Computed values

Within DD-PBE0 on HSE06 geometries, a manganese dopant on a gallium site neighboring interstitial beryllium in wurtzite gallium nitride (space group P6₃mc) (charge +2, spin 2, about Cs symmetry, nucleus: Ga with 4 N at 1.93 to 1.97 Å, 3.2 Å from the atom with the most spin, mean of 2 alike) (remark: the isotropic part lacks core polarization) is found to have an isotropic hf interaction constant a of ⁶⁹Ga of 17.6 MHz and a Ga-69 dipolar hyperfine constant A_dip (A∥ = A_iso + 2A_dip) of 1.27 MHz.
A beryllium dopant on a gallium site neighboring a zirconium dopant on a gallium site in β-gallium oxide (space group C2/m) (charge +1, spin 1/2, on the Ga site with 4 O at a mean 1.84 Å and the Ga site with 6 O at a mean 2.00 Å, about C1 symmetry, nucleus: Ga with 6 O at 1.91 to 2.11 Å, 2.11 Å from the atom with the most spin) was studied in HSE06 (remark: the isotropic part lacks core polarization), where its isotropic hf interaction constant a of ⁶⁹Ga equals -45.3 MHz and its Ga-69 dipolar hyperfine constant A_dip (A∥ = A_iso + 2A_dip) equals -0.79 MHz.
Within r2SCAN on HSE06 geometries, a silicon dopant on an arsenic site neighboring an arsenic vacancy in zinc blende gallium arsenide (space group F-43m) (charge -1, spin 1/2, about C1 symmetry, nucleus: Ga with 3 As at 2.48 to 2.49 Å, with the most spin) (remark: this charge is never the stable one; the isotropic part lacks core polarization; in a test radical the isotropic part was over 25% off the all-electron value) is found to have an isotropic hf interaction constant a of ⁶⁹Ga of 2038 MHz and a Ga-69 dipolar hyperfine constant A_dip (A∥ = A_iso + 2A_dip) of 71.0 MHz.
A gallium dopant on a silicon site neighboring a scandium dopant on a silicon site in 4H-silicon carbide (space group P6₃mc) (4H polytype, charge -1, spin 1/2, on the hexagonal site of Si and the quasi-cubic site of Si, about Cs symmetry, nucleus: Ga with 4 C at 1.98 to 2.00 Å, part of the defect, 2.0 Å from the atom with the most spin) was studied in HSE06 (remark: the isotropic part lacks core polarization), where its isotropic hf interaction constant a of ⁶⁹Ga equals -88.5 MHz and its Ga-69 dipolar hyperfine constant A_dip (A∥ = A_iso + 2A_dip) equals 4.32 MHz.
Within DD-PBE0 on HSE06 geometries, Sn on P's site in zinc-blende GaP (space group F-43m) (charge +1, spin 1, about C3v symmetry, nucleus: Ga with 3 P at 2.35 Å and 1 Sn at 2.53 Å, 2.53 Å from the atom with the most spin) (remark: the ground state is unsure; rough, as it's sensitive to the k-mesh; the isotropic part lacks core polarization) is found to have an isotropic hf interaction constant a of ⁶⁹Ga of -41.8 MHz and a Ga-69 dipolar hyperfine constant A_dip (A∥ = A_iso + 2A_dip) of -1.41 MHz.